Computed values

At the DFT (r2SCAN) level, Hf4ReOsRh2 in P4/mmm shows a volume per atom of 17.1 Å³/atom.
At the hybrid DFT (HSE06) level, CsGaSi7Te12 in R3 shows a volume per atom of 45.7 Å³/atom.
At the DFT (r2SCAN) level, Ba6Gd2Te3O18 in I4/mmm shows a volume per atom of 15.6 Å³/atom.
According to DFT (r2SCAN), YGe2 in I41/amd has a volume per atom of 21.6 Å³/atom.